Computed values

perovskite strontium ferrate(IV), (100) surface; DFT (r2SCAN); surface energy: 1.19 J/m²
copper cadmium gallium telluride (CuCd₂GaTe₄) (space group I4̄2m), (101) surface; DFT (r2SCAN); surface energy: 0.36 J/m²
zinc beryllium sulfide (Zn₃BeS₄) (space group R3m), (112̄0) surface; DFT (r2SCAN); surface energy: 0.49 J/m²
intermetallic MnPd₆Tl (114) surface (space group I4mm); DFT (r2SCAN); surface energy: 1.28 J/m²
PtSnS (space group P213), (110) surface; DFT (r2SCAN); surface energy: 1.15 J/m²
rubidium aluminum sulfide (RbAlS₃) (space group Cc), (010) surface; DFT (r2SCAN); surface energy: 0.11 J/m²
intermetallic Y₃Co₃Ga₈ (100) surface (space group Immm); DFT (r2SCAN); surface energy: 1.38 J/m²
lanthanum titanium oxide (La₃TiO) (space group Pm3̄m), (111) surface; r²SCAN+rVV10; surface energy: 1.10 J/m²